formula & space group & case & theory & remark & result \\
\hline
decomposition of adsorbed Al(CH3CH(CH2)CH3)Br to adsorbed AlBr and CH3CH(CH2)CH3 on the Al/Sc termination of Al3Sc(111) & - & - & harmonic transition-state theory on RPBE//rev-vdW-DF2 & - & log10 kf(200 °C) in s⁻¹ 0.5; log10 kf(300 °C) in s⁻¹ 2.6; log10 kf(400 °C) in s⁻¹ 4.1; 300 °C reverse rate constant per site at unit coverages, log10(k/s⁻¹) 5.9 \\
CuAu-I ordered In0.5Ga0.5As & P-4m2 & complex formed by an As-site vacancy and an interstitial H atom, In and Ga in alternate (001) planes (the real alloy is mostly random), charge +2, atom: Ga with 3 As at 2.40 to 2.41 Å, 3.1 Å from the defect & r2SCAN & - & ground-state Bader charge of Ga 0.63 e; Bader charge difference Δq of Ga (defective minus pristine crystal) -0.05 e \\
amorphous InGaZnO4 (cooled at 270 K/ps) & - & O atom (neighbours Ga at 1.84 Å (which has 4 O), In at 2.07 Å (5 O), In at 2.17 Å (5 O)), defect-free, quenched sample 1, 1 eV broadening, energy scale calibrated to ZnO's measured peak & r²SCAN with a full core hole & not checked against measurements; a learned potential made the glass & oxygen K-edge photoabsorption cross section at peak 1 of 4 1.11 Mb; O K-edge absorption cross section at the 2nd of 4 peaks 0.82 Mb; O K-edge absorption cross section at the 3rd of 4 peaks 0.50 Mb; O K-edge absorption cross section at the 4th of 4 peaks 0.50 Mb \\
H2 adsorbed on Ru(0001) precovered with 0.6 cymene per nm² & - & 1.59 nm² cell, cymene: p-cymene & rev-vdW-DF2 & - & closest H(ads)–Ru(surf) contact 1.73 Å; length of the H–H bond in the adsorbed state 0.94 Å \\
methylated amorphous SiO2 (a model of SiOCH), with 2.8 Si-CH3 and 1.4 OH per nm² & - & reaction O-H* + Si3H8 → O-SiH(SiH3)2* + H2, 1.45 nm² cell, gas at 10 Pa & transition-state theory on ωB97M-V//r²SCAN+rVV10 & r2SCAN+rVV10 missed its lab check on sticking probabilities; one patch of a glass that a learned potential made; the slab may have a lower form & lg(r_net / s⁻¹) per site, competing pathways excluded, T = 150 °C -14.2; lg(r_net / s⁻¹) per site, competing pathways excluded, T = 250 °C -11.6; lg(r_net / s⁻¹) per site, competing pathways excluded, T = 350 °C -9.8; lg(r_net / s⁻¹) per site, competing pathways excluded, T = 450 °C -8.5 \\
the reaction Ti(N(CH3)2)2Cl2* + AlCl3* → Ti(N(CH3)2)2Cl* + AlCl4* on Al-terminated γ-TiAl(110) & - & - & RPBE//rev-vdW-DF2 & further bonds break past the saddle & ETS − EIS, with the reactants adsorbed separately as the initial state 1.22 eV \\
Co at the Σ11 (113)[1-10] symmetric tilt grain boundary in fcc Rh & - & one solute atom per 0.84 nm² & r2SCAN & only its sign was checked against measurements & solute-induced change in the work of separation per solute atom in the Rice-Wang model, lowest-energy site on either fracture surface (negative = embrittling) -0.14 eV; change in work of separation per unit area (solute at its most stable site on either fracture surface) -0.03 J m⁻² \\
clean W(110) & - & reaction Mo(NtBu)2(NMe2)2 → C12H29MoN4* + H* (by C-H scission; Mo(NtBu)2(NMe2)2 = bis(tert-butylimido)bis(dimethylamido)molybdenum), cell footprint 1.48 nm² & r²SCAN+rVV10 & not checked against measurements & reaction energy from the separated reactants to the adsorbed products, with the surface annealed -6.60 eV \\
gaseous ZrF3(NH2) & - & name: amidotrifluorozirconium & ωB97M-V//ωB97X-D3(BJ) & - & energy change of the cation on relaxation from the neutral geometry -0.76 eV \\
amorphous In-Zn oxide (In:Zn = 1:3) & - & Zn atom (bonded to 4 O; 2.39 Å from the defect) at interstitial H (charge -1; as a hydroxyl; nearest metals Zn at 2.4 Å, Zn at 2.4 Å, In at 2.5 Å, In at 2.6 Å and Zn at 3.4 Å) & HSE06 on r²SCAN geometries & such values missed their lab check; a learned potential made the glass; it may ionize in a larger cell; metals trap two of the electrons, and in HSE06 such forms are almost never as stable as charge +1 & nuclear quadrupole coupling constant C_Q of ⁶⁷Zn 11.1 MHz \\
interstitial Cu at the (10-12) twin boundary in WC-type TaN & - & one solute atom per 0.69 nm² & PBEsol & not checked against measurements & solute-induced change in the work of separation per solute atom in the Rice-Wang model, lowest-energy site on either fracture surface (negative = embrittling) -2.33 eV \\
β-trisilicon tetranitride & - & O at the N position, on N bonded to 3 Si at 1.73 Å on average, magnetization 0 μB per cell at charge +1 and 1 μB per cell at charge 0 & HISS & one charge is never the lowest (negative U); such values missed their lab check & Franck–Condon relaxation energy in charge state +1 after a vertical transition from charge state 0 2.86 eV \\
amorphous Al2O3 with 7.2 F per nm² & - & reaction Al* + 3 F* + PMe3(g) → Al vacancy + AlF3(PMe3)(g) at a top Al atom (originally bonded to 2 O and 2 F), 1.11 nm² cell & RPBE//r²SCAN+rVV10 & not checked against measurements; one patch of a glass that a learned potential made; the surface is metastable, as it has a lower form & overall reaction energy per removed atom 0.44 eV \\
a-HfO2 (6.7 OH/nm²) & - & reaction C4H9S* + H* → BuSH at a full inhibitor layer of butanethiol (bound by BuSH + OH* → C4H9S* + H2O; 3.3 per nm²), cell footprint 1.19 nm² & transition-state theory on optB88-vdW//r²SCAN+rVV10 & r2SCAN+rVV10 missed its lab check on layers' densities and losses; one patch of a glass that a learned potential made & Arrhenius activation energy of the forward reaction at 250 °C 0.77 eV; log10 of the forward reaction rate constant in s⁻¹, T = 250 °C 5.2; log10 kr (reverse reaction, kr in s⁻¹) at 250 °C 12.7; Arrhenius desorption energy E_des of the gaseous product, T = 250 °C 1.45 eV; decadic logarithm of the rate constant for release of the gaseous product from the surface in s⁻¹ at 250 °C 3.8 \\
cleavage of the Si–N bond of the silicon nitride cluster model SiF3-NH2 by HF in aqueous solution & - & 3 extra explicit H2O, [etchant] = 1 M, associative pathway & DLPNO-CCSD(T)/CBS//B3LYP-D4 plus ωB97M-V/SMD solvation & this method missed its lab check; ωB97M-V's Si-N barriers are far below those from measured etch rates & Gibbs free energy barrier at 25 °C (largest rise from the reactants or any preceding minimum) 78.0 kJ/mol; log10 of the Eyring rate constant per bond (s⁻¹) at 25 °C and 1 M etchant -0.9 \\
Sc/Ta-codoped ZrO2 in the antipolar Pbca phase, 3.12 cation% Sc and 3.12 cation% Ta & - & fully relaxed, single Zr30ScTaO64 SQS & r2SCAN & not checked against measurements & theoretical band gap Eg (counting any defect levels) 4.12 eV \\
GaAs (gallium monoarsenide) & - & Bi at the Ga position & DD-RSH-CAM & - & dNN(Bi–As) at q = +2 2.67 Å; off-centre displacement of the Bi atom at charge +2 0.09 Å; dNN(Bi–As) at q = +1 2.70 Å; off-centre displacement of the Bi atom at charge +1 0.03 Å; dNN(Bi–As) at q = 0 2.72 Å; off-centre displacement of the Bi atom at charge 0 0.44 Å \\
RuAl & Pm-3m & Mo on Ru's site, rich limits set by the pure elements or spontaneous vacancies, ignoring other compounds & PBEsol on r²SCAN geometries & not checked against measurements & defect formation energy of dissolved Mo, Ru-rich chemical potentials, bulk Mo reference 1.23 eV; defect formation energy of dissolved Mo, Al-rich chemical potentials, bulk Mo reference -0.02 eV \\
AgTaO3 ilmenite & - & zero applied stress & r²SCAN+rVV10 & not checked against measurements; the ilmenite-type cell's phonons weren't tested & energy above the perovskite phase 214.3 meV per formula unit \\
clean Mo(110) & - & reaction SiMe2(NMe2)2 → SiMe2(NMe2)* + NMe2* (SiMe2(NMe2)2 = bis(dimethylamino)dimethylsilane), 1.12 nm² periodic slab, gas held at 10 Pa & transition-state theory on rev-vdW-DF2//r²SCAN+rVV10 & this method missed its lab check on sticking probabilities; crowded by its periodic images; the product can fall back, so it assumes a further step that takes 1 s & lg(r_net / s⁻¹) per site, competing pathways excluded, T = 150 °C 4.3; lg(r_net / s⁻¹) per site, competing pathways excluded, T = 250 °C 4.2; lg(r_net / s⁻¹) per site, competing pathways excluded, T = 350 °C 1.3; lg(r_net / s⁻¹) per site, competing pathways excluded, T = 450 °C -1.1 \\
sinoite (disilicon dinitride oxide) & - & complex formed by P at the Si position and an interstitial H atom, charge -1, spin 1/2, about C1 symmetry, nucleus: Si with 1 O at 1.62 Å and 3 N at 1.72 to 1.73 Å, 2.74 Å from the atom with the most spin & DD-PBE0 on HSE06 geometries & this charge is never the stable one & Voronoi spin population of the atom 0.005 electrons \\
reaction Mo((CH3)3CNH)N* → MoN* + (CH3)3CNH* on Mo/N-terminated β-Mo2N(001) & - & - & rev-vdW-DF2 & this method puts whole depositions too far uphill & reaction energy with each species adsorbed separately 0.60 eV \\
Br⁻ formation from gaseous SiCl2Br2 by electron-induced ion-pair dissociation, leaving SiCl2Br⁺ & - & - & CCSD(T)//ωB97X-D3(BJ) & not checked against measurements & 0 K thermochemical threshold energy 8.33 eV \\
amorphous In-Ga-Zn-O (In:Ga:Zn = 1:3:6) & - & O atom (bonded to 1 Ga and 3 Zn at 1.87 to 2.03 Å), quenched structure 2, no defects & HSE06 on r²SCAN geometries & such values missed their lab check; a learned potential made the glass; the sign means little, as η is near 1 & ¹⁷O NMR quadrupolar coupling parameter C_Q -1.49 MHz \\
an extra Li atom in amorphous Y2Si2O7 & - & charge +1, Fermi level at mid-gap, mean over cells' lowest sites & PBEsol on r²SCAN geometries & not checked against measurements; a learned potential made the glass; the glass settled further in some cells & solution energy referenced to bulk Li -2.10 eV; solution energy relative to a free Li atom -3.78 eV \\
Mg/Ti co-substituted wurtzite AlN with cation-site fractions of 8.33% Mg and 8.33% Ti & - & (0001) film, -3% biaxial strain, one Al40Mg4Ti4N48 SQS, single-domain & PBEsol & the same calculation in r2SCAN+rVV10 missed its lab check & piezoelectric strain coefficient d33,f of a clamped thin film, normal to the film plane 3.36 pm/V \\
gaseous RuS & - & name: ruthenium monosulfide & ωB97M-V//ωB97X-D3(BJ) & - & spin multiplicity of the ground state 5 \\
OH-functionalized 4H-SiC(0001) with one group on each top-layer Si atom & - & (dimethylamino)trimethylsilane adsorbed, cell footprint 0.98 nm² & transition-state theory on HSE06-D3(BJ)//r²SCAN+rVV10 & not checked against measurements; on the hexagonally stacked one of this polytype's two terraces & Ea(molecular desorption, 250 °C) in the Arrhenius rate law 0.52 eV; decadic logarithm of the molecular desorption rate constant in s⁻¹ at 150 °C 11.6; decadic logarithm of the molecular desorption rate constant in s⁻¹ at 250 °C 12.8 \\
gaseous La(OMe)2 & - & name: dimethoxolanthanum & PBE0-D3(BJ)//ωB97X-D3(BJ) & not checked against measurements & vertical IP 5.00 eV; adiabatic ionisation energy 4.82 eV; E(neutral) − E(anion) with both at the neutral equilibrium geometry 0.57 eV; adiabatic electron affinity (AEA) 0.56 eV; anion VDE 0.63 eV \\
carbon-bridged OSG (SiCOH) with bridging CH2:O = 1:3 (model Si32C16O48H32) & - & one CO2 molecule & transition-state theory on PBE0-D3(BJ) on r²SCAN+rVV10 geometries & not checked against measurements; the glass is a bond-switching model; may hold only below about 10^4 Pa; uncertain by an order of magnitude or more; a real film may be far more permeable; in some cells a lower path may be missing & log10 permeability in mol/(m s Pa) at 25 °C (dilute-gas limit, median of 5 cells) -23.7 \\
tetragonal (P42/nmc) ZrO2 with Sr on 3.12% of the cation sites and Ta on 6.25% of the cation sites & - & stress-free, one quasi-random Zr29Ta2SrO64 cell & r²SCAN+rVV10 & not checked against measurements & bulk modulus K (VRH) 164 GPa; Hill shear modulus, GH 52 GPa \\
hydrogenated amorphous silicon carbide (a-SiC:H, 42 at.% H, Si40C44H60 cell) & - & reaction Si-H + HF → Si-F + H2 of one molecule with one Si-H bond, bond with the minimum transition-state energy among those sampled & r²SCAN on r²SCAN+rVV10 geometries & barely checked against measurements; the glass is a bond-switching model; probably about 0.2 eV too low, to judge by coupled cluster on molecules & transition-state energy above the molecule's lowest state beside the bond 1.19 eV \\